Calculated properties

* Y<sub>2</sub>Mo<sub>2</sub>O<sub>7</sub> in #88: r2SCAN+U (s<sub>11</sub> + s<sub>12</sub>) at T = 0 K 2.85 1/TPa, elastic compliance S<sub>13</sub> at 0 K -1.12 1/TPa, elastic compliance S<sub>33</sub> at 0 K 4.05 1/TPa
* Fe<sub>2</sub>Si in #164: r2SCAN (s<sub>11</sub> + s<sub>12</sub>) at T = 0 K 1.92 1/TPa, elastic compliance S<sub>13</sub> at 0 K -0.50 1/TPa, elastic compliance S<sub>33</sub> at 0 K 2.58 1/TPa